4H-SiC, Si–C complex (Si_C–C_i), 4H polytype, charge +1, spin 1/2, on the quasi-cubic site of C, about Cs symmetry, nucleus: C with 4 Si at 1.82 to 1.87 Å, 2.7 Å from the atom with the most spin, mean of 2 alike by PBEsol on HSE06 geometries (remark: this charge is never the stable one) => ¹³C isotropic hyperfine parameter a_iso 13.2 MHz, dipolar ¹³C hyperfine coupling constant T (A∥ = a_iso + 2T) 1.70 MHz, Voronoi spin population of the atom 0.017 electrons